DFT results

SrCaAuAl in Amm2, (110) surface, 9.4 Å film; GGA-PBEsol; density of states within about 0.2 eV of the Fermi level: 0.818 states/eV per atom
BaLaSi$_2$(100) slab in Cmcm, 4.6 Å slab; GGA-PBEsol (remark: doubtful); density of states within about 0.2 eV of the Fermi level: 0.936 states/eV per atom
Ti$_5$Ru$_4$Rh in P4/mmm; HSE; density of states within about 0.2 eV of the Fermi level: 0.295 states/eV per atom
SrIr$_2$Ge$_2$ in I4/mmm; r²SCAN; density of states within about 0.2 eV of the Fermi level: 0.237 states/eV per atom
SrPd$_2$In(10$\bar{1}$0) slab in P6$_3$/mmc, 7.9 Å slab; GGA-PBEsol (remark: doubtful); density of states within about 0.2 eV of the Fermi level: 0.525 states/eV per atom
SrNi$_2$Si(100) slab in Pmmn, 6.0 Å slab; HSE12s; density of states within about 0.2 eV of the Fermi level: 0.514 states/eV per atom
IrPtNi$_3$Al$_5$(110) slab in P4mm, 4.1 Å slab; HSE; density of states within about 0.2 eV of the Fermi level: 0.437 states/eV per atom
RuFeSi(100) slab in Cmcm, 5.7 Å slab; HSE; density of states within about 0.2 eV of the Fermi level: 0.328 states/eV per atom; spin polarisation near the Fermi level: 33.48 %; largest spin moment on one atom: 3.303 μB
ZrAuGa in P-6m2, (11-20) surface, 8.7 Å film; GGA-PBEsol; density of states within about 0.2 eV of the Fermi level: 0.925 states/eV per atom
MgScNi(101) slab in P4/mmm, 9.1 Å slab; GGA-PBEsol; density of states within about 0.2 eV of the Fermi level: 0.795 states/eV per atom
V2Sn in I4/mmm; r²SCAN; density of states within about 0.2 eV of the Fermi level: 0.637 states/eV per atom; mean Fermi velocity: 3.373 10⁵ m/s
Co$_2$Pd$_6$Ni in Fmmm; LDA; density of states within about 0.2 eV of the Fermi level: 1.081 states/eV per atom; spin polarisation near the Fermi level: -67.72 %; largest spin moment on one atom: 2.003 μB
Cr4Ni in Fmmm, (010) surface, 5.8 Å film; r²SCAN (remark: doubtful: the cells may be in different spin or electronic states, so their differences needn't come from the stated change); density of states within about 0.2 eV of the Fermi level: 0.600 states/eV per atom
Pt$_7$AlGe$_2$(100) slab in I4/mmm, 4.0 Å slab; LDA; density of states within about 0.2 eV of the Fermi level: 0.560 states/eV per atom
tetragonal TbIr2Ge2 in No. 129; r²SCAN; density of states within about 0.2 eV of the Fermi level: 0.495 states/eV per atom; spin polarisation near the Fermi level: -8.40 %; largest spin moment on one atom: 5.837 μB
Pt$_3$Zn$_2$, thin (0001)-oriented layer, parent-cubic {111} orientation, thickness of about 11 Å, with replacement of the outermost platinum by iridium; LDA+SOC; density of states within about 0.2 eV of the Fermi level: 0.749 states/eV per atom
Mg$_3$La$_3$Pd$_2$In(10$\bar{1}$0) slab in P$\bar{6}$2m, 6.5 Å slab; r2SCAN+SOC; density of states within about 0.2 eV of the Fermi level: 0.776 states/eV per atom
Zr$_3$C(11$\bar{2}$0) slab in R$\bar{3}$m, 9.7 Å slab; r2SCAN+D3(BJ)-ATM; density of states within about 0.2 eV of the Fermi level: 1.091 states/eV per atom
La$_3$Y$_2$, thin (10$\bar{1}$1)-oriented layer, parent-cubic {733} orientation, thickness of about 9 Å, with replacement of the outermost yttrium by lutetium; HSE; density of states within about 0.2 eV of the Fermi level: 1.157 states/eV per atom
Nb$_2$FePd in P4/mmm; HSE; density of states within about 0.2 eV of the Fermi level: 0.741 states/eV per atom; mean Fermi velocity: 3.998 10⁵ m/s
Sc$_5$Co(100) slab in C2/m, 10.1 Å slab; HSE; density of states within about 0.2 eV of the Fermi level: 0.826 states/eV per atom
NbWMo$_4$(010) slab in Cmm2, 4.5 Å slab; GGA-PBEsol; density of states within about 0.2 eV of the Fermi level: 1.035 states/eV per atom
BaZnAl3 in I-4m2, (100) surface, 8.9 Å film; r²SCAN; density of states within about 0.2 eV of the Fermi level: 0.483 states/eV per atom
MnNb2S6 in C2/m, sheet, 2 layers; rVV10 (remark: not the ground state); density of states within about 0.2 eV of the Fermi level: 0.315 states/eV per atom; spin polarisation near the Fermi level: -51.04 %; largest spin moment on one atom: 2.859 μB
BaMn$_2$Bi$_2$(100) slab in I4/mmm, 4.5 Å slab; GGA-PBEsol (remark: not the ground state); density of states within about 0.2 eV of the Fermi level: 0.812 states/eV per atom; spin polarisation near the Fermi level: -32.69 %; largest spin moment on one atom: 3.662 μB
TiW$_2$AgAl$_5$(010) slab in Fmm2, 13.5 Å slab; SG4; density of states within about 0.2 eV of the Fermi level: 0.701 states/eV per atom
MgY$_4$In$_3$, thin (100)-oriented layer, ≈10-Å-thick layer, film plane {110} in the underlying cubic frame; HSE; density of states within about 0.2 eV of the Fermi level: 0.551 states/eV per atom
Y$_2$Ni$_3$Cu(10$\bar{1}$0) slab in P6$_3$/mmc, 13.2 Å slab; N12; density of states within about 0.2 eV of the Fermi level: 0.650 states/eV per atom
Mo$_5$Ag in C2/m; HSE; density of states within about 0.2 eV of the Fermi level: 0.435 states/eV per atom
RhPt$_2$Al$_4$(0001) slab in R$\bar{3}$m, 13.7 Å slab; optB88-vdW; density of states within about 0.2 eV of the Fermi level: 0.129 states/eV per atom
AuAg$_4$, thin (10$\bar{1}$1)-oriented layer, parent-cubic {733} orientation, thickness of about 10 Å, with replacement of the outermost silver by lithium; WC; density of states within about 0.2 eV of the Fermi level: 0.247 states/eV per atom
Hf$_2$Ni$_4$ZnAl in P$\bar{3}$m1; GGA-PBEsol; density of states within about 0.2 eV of the Fermi level: 0.654 states/eV per atom; shear modulus (Hill average): 64.37 GPa; Young's modulus (Hill average): 171.4 GPa; elastic constant C11: 258.8 GPa; elastic constant C12: 134.1 GPa; elastic constant C13: 117.5 GPa